| crystal | symmetry | system | method | remark | calculated band gap Eg [eV] |
|---|---|---|---|---|---|
| Mg3S2Se | Immm, No. 71 | (100) surface, film 7.4 angstroms in thickness | GW (G0W0@PBEsol) | - | 3.28 |
| NiCu5Al6 | Cmmm | (010) surface, 12.3 Å film | DFT-HSE06 | - | 0.00 |
| Li2LaSbO4 | Imma, No. 74 | - | TASK | - | 1.80 |
| ScAl3Se4Te2 | C2, No. 5 | - | GW (G0W0@r²SCAN) | - | 1.31 |
| MgNbZn2 | P4/mmm | (110) surface, 4.1 Å film | DFT-PBEsol | - | 0.00 |
| titanium(II) sulfide | I4_1md, No. 109 | (110) surface, film 11.3 angstroms in thickness | r²SCAN+D3(BJ)-ATM | - | 0.15 |
| TiTa2Ge6 | - | thin (001)-oriented layer, thickness ≈ 14 Å, indexed as {0001} in the underlying hexagonal cell, Zr substituted for the outermost Ta | DFT-HSE06 | - | 0.00 |
| MgZn2Te3 | C222_1, No. 20 | (110) surface, film 5.9 angstroms in thickness | HISS | - | 3.18 |
| MgRuIn2 | Cmcm, No. 63 | (010) surface, film 10.5 angstroms in thickness | DFT-PBEsol | - | 0.00 |
| ZrSnSe4 | Cmc21 | sheet, 2 layers | HSE06+D3(BJ) | - | 1.26 |
| ScAlN2 | P4/nmm, No. 129 | (110) surface, film 10.8 angstroms in thickness | DFT-HSE06 | - | 1.91 |
| Pt2Ni5Ga2 | C2/m, No. 12 | (100) surface, film 10.5 angstroms in thickness | DFT-HSE06 | - | 0.00 |
| In4AlN5 | I-4m2, No. 119 | (100) surface, film 5.1 angstroms in thickness | DFT-HSE06 | doubtful: the cells may differ in a second way, such as a distortion that only some of them made, so their differences needn't come from the stated change | 1.25 |
| SrHfP2 | R3m, No. 160 | (11-20) surface, film 11.5 angstroms in thickness | r²SCAN+SOC | - | 0.17 |
| Sc8SnGe3Se4 | R-3m, No. 166 | - | r²SCAN-L | - | 0.00 |
| InGa5TeSeS4 | Cm, No. 8 | - | r²SCAN+D3(BJ) | - | 1.59 |